Computed values

Calculations on a Zn atom (bonded to 4 O; 3.41 Å from the defect) at interstitial H (charge +1; as a hydroxyl; nearest metals Ga at 2.3 Å, Zn at 2.4 Å, Zn at 2.6 Å, In at 2.8 Å and In at 2.8 Å) in amorphous InGaZnO4 with LAK on r2SCAN geometries (remark: such values missed their lab check; a learned potential made the glass; includes a lasting rearrangement of the glass) yield a ⁶⁷Zn quadrupolar coupling constant C_Q of -14.5 MHz.